DFT results

Crystal  Symmetry  System  Method  Result  experiment
Al1 Pt1 Sn1  F-43m  -  DFT-LDA  density of states within about 0.2 eV of the Fermi level 0.345 states/eV per atom; mean Fermi velocity 9.662 10⁵ m/s; shear modulus (Hill average) 37.69 GPa; Young's modulus (Hill average) 103.4 GPa; elastic constant C11 179.5 GPa; elastic constant C12 111.4 GPa  -
ordered HfPtGe0.5Sn0.5  R3m  -  r²SCAN+D3(BJ)-ATM  mean electron effective mass 0.86 m_e  -
Co1 Te5  P2/m  P = 1 GPa  BEEF-vdW  density of states within about 0.2 eV of the Fermi level 0.568 states/eV per atom  -
zinc-blende BeSe  F-43m  +4.5% shear, axes [001] and [110]  HSE06 hybrid DFT  calculated band gap 3.32 eV  unstrained BeSe (adamantine, F-43m): band gap = 4.3 eV (300 K)